Ir2PtTi3, film, in (101) orientation,, about 11 Å thick ({301} on the underlying tetragonal axes), with Ni for the outermost Ir by vdW-DF2 => work function 4.65 eV
Cu2S4V, P dopant on a S site (P_{S}) in a sheet, 1 in 16 by DFT-HSE06 (remark: doubtful) => work function 6.34 eV
NiSi (010) (Pmmn, #59), 9.8 Å film by DFT-PBEsol => work function 4.98 eV; vs experiment: NiSi (Pnma): work function = 4.84 eV
Ba3Au4, (010) film, about 12 Å thick, with Ni for the outermost Au by DFT-r2SCAN => work function 2.29 eV
HfSb2 (101) (I4/mcm, #140), 4.5 Å film by DFT-r2SCAN => work function 4.56 eV
Au3Bi2Sb, film, in (100) orientation,, about 14 Å thick ({11-20} on the underlying hexagonal axes), with Pb for the outermost Bi by HISS (remark: doubtful: this k-mesh is coarse for a metal) => work function 4.03 eV
Ta2TiW8, film, in (001) orientation,, about 14 Å thick (on the ordered crystal's own axes), with Mo for the outermost W by v2-sregTM => work function 3.93 eV
Au8Rh (001) (I4/mmm, #139), 4.1 Å film by DFT-PBEsol => work function 5.51 eV